Simulation summary

r2SCAN run on PuSb₄O₁₂ [Im3̄, #204] finished: abs(m_spin) on Pu (SOC) = 3.68 μB, spin contribution to the total magnetic moment with SOC = 3.87 μB per formula unit
r2SCAN+rVV10 run on Ta2VS6 [Cm] finished: abs(m_spin) on V (SOC) = 1.41 μB
r2SCAN run on Pb2Cu3B4O11 [P2/c] finished: abs(m_spin) on Cu (SOC) = 0.66 μB
r2SCAN run on CrIrAl₅ [P4/mmm, #123] finished: abs(m_spin) on Cr (SOC) = 3.26 μB, spin contribution to the total magnetic moment with SOC = 3.27 μB per formula unit
r2SCAN+U run on BaVWO₆ [C2, #5] finished: abs(m_spin) on V (SOC) = 0.80 μB, spin contribution to the total magnetic moment with SOC = 1.00 μB per formula unit
r2SCAN+U run on RaCrF₆ [C2/m, #12] finished: abs(m_spin) on Cr (SOC) = 1.62 μB, spin contribution to the total magnetic moment with SOC = 2.00 μB per formula unit
r2SCAN+rVV10 run on Cs₂FeTe₂ [Ibam, #72] finished: abs(m_spin) on Fe (SOC) = 3.39 μB
r2SCAN run on HfTiCo₂Ir₂Al₂ [P4̄m2, #115] finished: abs(m_spin) on Co (SOC) = 1.43 μB
r2SCAN run on Mn₃Ni₁₂Sb [P4/mmm, #123] finished: abs(m_spin) on Mn (SOC) = 3.57 μB, spin contribution to the total magnetic moment with SOC = 17.64 μB per formula unit
r2SCAN+U+rVV10 run on CuUCl₆ [C2/m, #12] finished: abs(m_spin) on U (SOC) = 1.02 μB, spin contribution to the total magnetic moment with SOC = 0.93 μB per formula unit
r2SCAN run on KTlRuF6 [I-4m2] finished: abs(m_spin) on Ru (SOC) = 1.14 μB
r2SCAN+rVV10 run on UHBr₆ [P1̄, #2] finished: abs(m_spin) on U (SOC) = 1.09 μB